Calculated properties

Within r2SCAN meta-GGA, Ga1 Li1 Zn1 (space group Pnma) is found to have a solar-weighted absorptance of a planar surface of 34 %, a localized surface plasmon resonance quality factor −ε_1/ε_2 at 250 nm of 2.05, a R at 250 nm of 76 %, a visible light transmittance of a film 10 nm thick of 16 % and a polarization-dependent reflectance difference (250 nm) of 7 points.
Li2PdAl (space group F-43m) was studied in r2SCAN meta-GGA, where its solar-weighted absorptance of a planar surface equals 16 %, its localized surface plasmon resonance quality factor −ε_1/ε_2 at 633 nm equals 3.42, its R at 633 nm equals 87 %, its visible light transmittance of a film 10 nm thick equals 52 %, its polarization-dependent reflectance difference (633 nm) equals 0 points and its plasma frequency anisotropy ω_p,mid/ω_p,max along the principal axes equals 1.
Within r2SCAN meta-GGA, Al2 Ba1 Pd2 (space group I4/mmm) is found to have a solar-weighted absorptance of a planar surface of 31 %, a localized surface plasmon resonance quality factor −ε_1/ε_2 at 633 nm of 1.26, a R at 633 nm of 73 %, a visible light transmittance of a film 10 nm thick of 51 %, a polarization-dependent reflectance difference (633 nm) of 8 points and a plasma frequency anisotropy ω_p,mid/ω_p,max along the principal axes of 1.
Within r2SCAN meta-GGA, In4 Li1 Sr1 (space group Cmcm) is found to have a solar-weighted absorptance of a planar surface of 25 %, a localized surface plasmon resonance quality factor −ε_1/ε_2 at 300 nm of 1.25, a R at 300 nm of 65 % and a visible light transmittance of a film 10 nm thick of 23 %.